Calculated properties

MgMn2Hg2Te5 in Imm2 (on the lattice of MgCd2Hg2Te5) was studied in r2SCAN meta-GGA, where its hole effective mass (harmonic mean over directions) equals 0.207 m_0 and its largest on-site spin moment equals 4.449 Bohr magnetons.
orthorhombic CsTlCu2Br4 in I222 was studied in DFT (PBEsol), where its hole effective mass (harmonic mean over directions) equals 2.371 m_0, its Voigt–Reuss–Hill shear modulus equals 2.63 GPa, its E_VRH equals 7.21 GPa, its Poisson's ratio (Voigt–Reuss–Hill average) equals 0.369 and its polycrystalline longitudinal sound velocity equals 1.609 km/s.
ZrSb2O6F2 in P-3m1 was studied in mBJ, where its hole effective mass (harmonic mean over directions) equals 3.211 m_0.
Within r2SCAN meta-GGA, Cs2KBiBr6 in Fm-3m (remark: doubtful) is found to have a hole effective mass (harmonic mean over directions) of 1.885 m_0.
triclinic WSeBr2I2 in P1 was studied in DFT-LDA (remark: doubtful), where its hole effective mass (harmonic mean over directions) equals 1.506 m_0.
C7H10O5 in P21 (at 6 GPa) was studied in GLLB-SC (remark: doubtful), where its hole effective mass (harmonic mean over directions) equals 6.459 m_0.
tetragonal BeMnTe2 in I-42d was studied in DFT (PBEsol), where its hole effective mass (harmonic mean over directions) equals 0.688 m_0, its largest on-site spin moment equals 4.018 Bohr magnetons and its median energy of optical excitations equals 4.056 eV.
orthorhombic PbCd2SSe2 in Imm2 was studied in vdW-DF2 (remark: doubtful), where its hole effective mass (harmonic mean over directions) equals 1.403 m_0.
monoclinic ordered PbCd2Se1.5Te1.5 in Cm (at 3 GPa) was studied in r2SCAN meta-GGA, where its hole effective mass (harmonic mean over directions) equals 0.656 m_0.
CS14 in R-3m (at 1 GPa) was studied in optB88-vdW, where its hole effective mass (harmonic mean over directions) equals 3.425 m_0.
Within PBEsol+D3(BJ), triclinic C22H32Se4 in P-1 (in the C22H32S4 lattice) is found to have a hole effective mass (harmonic mean over directions) of 1.287 m_0.
triclinic C4Br4S3 in P-1 was studied in r2SCAN+D3(BJ)-ATM (remark: doubtful), where its hole effective mass (harmonic mean over directions) equals 2.935 m_0.
Experiment gives unstrained C (diamond, Fd-3m) a hole mass of 0.75 m_e (Hall effective mass). monoclinic carbon in C2/m (+0.5% uniaxial strain parallel to [100]) was studied in mBJ, where its hole effective mass (harmonic mean over directions) equals 0.543 m_0.
monoclinic lanthanum oxyorthosilicate in C2/c ((001) in-plane biaxial strain of +1.5%) was studied in AM05, where its hole effective mass (harmonic mean over directions) equals 2.563 m_0.
Within DFT-LDA, trigonal In6Se5S in P3m1 (remark: doubtful: the gap is so narrow that the bands may be inverted) is found to have a hole effective mass (harmonic mean over directions) of 0.082 m_0.
K4CdAs2 in R-3m was studied in DFT (PBEsol), where its hole effective mass (harmonic mean over directions) equals 1.884 m_0, its Voigt–Reuss–Hill shear modulus equals 7.81 GPa, its E_VRH equals 20.12 GPa, its elastic stiffness constant C11 equals 28.53 GPa and its elastic stiffness constant C12 equals 9.21 GPa.